DFT results

compound, space group, system, theory, result
Ca₂GaSnN (calcium gallium tin nitride), P4/mmm, -, HSE06, calculated bandgap 0.0 eV
KSc₂F₇ (potassium scandium fluoride), Cmmm, -, r2SCAN, volumetric mass density 3.11 g/cm3; decomposition energy (negative if stable) -23 meV atom⁻¹; cohesive energy 5.57 eV per atom
Bi₂AlSe₄Br, C2/m, -, perturbation theory (r2SCAN), clamped-ion permittivity ε_∞ used for AMSET transport calculations 9.5
Rh2O3(II)-type In₂O₃, -, -, HSE06, net magnetic moment μ 0.0 μ_B/atom
double perovskite Sr₂MgWO₆, I4/m, -, "r2SCAN with the gap of HSE06, with independent particles", imaginary part of the film's refractive index at 365 nm 0.00; film RI at 365 nm 2.22
SrLa₂Mn₆Ge₆ (strontium lanthanum manganese germanide), I4/mmm, -, "r2SCAN, harmonic", "lowest Γ-point optical phonon frequency (r2SCAN, negative if imaginary) 54 1/cm; r2SCAN wavenumber of the highest optical mode at Γ excluding the non-analytical term 235 1/cm; softest cell-doubling zone-boundary phonon in r2SCAN (imaginary frequencies given as negative) 29 1/cm; r2SCAN most negative phonon frequency (0 if no imaginary modes) 0 1/cm; upper limit of the r2SCAN phonon spectrum 238 1/cm; phonon DOS centroid (r2SCAN) 155 1/cm"
YCu₂Ge₂ (yttrium copper germanide), I4/mmm, -, "r2SCAN, from the optical spectrum", free-carrier plasma energy 4.78 eV
Sc6OsSb2, P-62m, element: Os, "r2SCAN, harmonic", "lowest Γ-point optical phonon frequency (r2SCAN, negative if imaginary) 63 1/cm; r2SCAN wavenumber of the highest optical mode at Γ excluding the non-analytical term 283 1/cm; softest cell-doubling zone-boundary phonon in r2SCAN (imaginary frequencies given as negative) 32 1/cm; r2SCAN most negative phonon frequency (0 if no imaginary modes) 0 1/cm; upper limit of the r2SCAN phonon spectrum 284 1/cm; phonon DOS centroid (r2SCAN) 155 1/cm"
BiWSbO₆, C2, -, r2SCAN, "r2SCAN phonon thermal conductivity in the a direction at 300 K from Boltzmann transport theory 1.68 W m⁻¹ K⁻¹; b-axis lattice thermal conductivity at 300 K from the Boltzmann transport equation with r2SCAN 2.98 W m⁻¹ K⁻¹; lattice thermal conductivity κ_L in the c direction at 300 K from the phonon BTE with the r2SCAN functional 3.67 W m⁻¹ K⁻¹; κ-weighted median phonon MFP (r2SCAN, BTE, 300 K) 5.8 nm; isotopically pure average lattice thermal conductivity at 300 K (r2SCAN, BTE) 2.78 W m⁻¹ K⁻¹; τ_4ph⁻¹/τ_tot⁻¹ for heat-carrying modes (r2SCAN-BTE, T = 300 K) 11.7 %"
MnAl₂Si (manganese aluminum silicide), P4₂nm, -, r2SCAN, calculated bandgap 0.3 eV
Na3Si3N5, P-1, -, r2SCAN, E_f -1.0 eV per atom
SrPd₂Ga₂ intermetallic, P4/nmm, (101) face, r2SCAN, E_surf 1.1 J m⁻²
ScGaO₃ (scandium gallium oxide), P6₃cm, -, r2SCAN, calculated Kane parameter E_p for the transition across the lowest direct bandgap 0.00 eV
CaPdIn₄ intermetallic, Pmma, -, r2SCAN, E_f -0.5 eV per atom
Zr₂CuGeSi₃, Cmcm, -, r2SCAN, C* 1; red–green coordinate a* 0.00; lowest plasma energy E_p over electric-field directions 2.09 eV; daylight transmittance at a film thickness of 10 nm 19 %; optical reflectance for 633 nm light 53 %; polarization contrast in reflectance at 633 nm 3 points
Y2HgO4, C2/m, -, DD-RSH-CAM with spin-orbit coupling, calculated bandgap 4.8 eV
ZnAlPS, R3m, -, "AMSET without the carriers' screening of phonons (r2SCAN's bands fitted to HSE06's, with spin-orbit coupling)", "POP share of the total electron scattering rate at 600 K (pure crystal) 96 %; AMSET n-type PF_best/PF_worst at 600 K and the optimal doping for the best axis 1.2; (S²σ)_max along the best-performing axis (n-type, T = 600 K, AMSET) 18.6 μW/(cm K²); electron conductivity σ_n at 600 K (10¹⁹ electrons/cm³, AMSET) 62 S/cm; μ_n from AMSET at 600 K and 10¹⁹ electrons/cm³ 38 cm²/Vs"
ordered ZnTe₀.₈₇₅S₀.₁₂₅, F4̄3m, -, DD-RSH-CAM with spin-orbit coupling, calculated bandgap 1.7 eV
Nb8GaC4, C2/m, -, r2SCAN, net magnetic moment μ 0.0 μ_B/atom
TiTaAl₆ intermetallic, P4/mmm, (101) face, r2SCAN, E_surf 2.0 J m⁻²
Rb2HgSnSe4, I-42m, -, r2SCAN, E_f -0.9 eV per atom
ordered ZnTe₀.₂₅Se₀.₇₅, I4̄2m, temperature: 300, r2SCAN+rVV10, "LTC in the direction of easiest heat flow at 300 K from the phonon Boltzmann equation at the r2SCAN level 13.23 W m⁻¹ K⁻¹; isotopically pure average lattice thermal conductivity at 300 K (r2SCAN, BTE) 13.68 W m⁻¹ K⁻¹; τ_4ph⁻¹/τ_tot⁻¹ for heat-carrying modes (r2SCAN-BTE, T = 300 K) 15.1 %; κ-weighted median phonon MFP (r2SCAN, BTE, 300 K) 146.1 nm; r2SCAN phonon thermal conductivity in the a direction at 300 K from Boltzmann transport theory 13.23 W m⁻¹ K⁻¹; b-axis lattice thermal conductivity at 300 K from the Boltzmann transport equation with r2SCAN 13.23 W m⁻¹ K⁻¹"
YScNi intermetallic, P2₁/m, -, r2SCAN, bulk elastic modulus 72 GPa
Nb₃Mo₅ intermetallic, Im3̄m, -, "r2SCAN, from the optical spectrum", free-carrier plasma energy 7.74 eV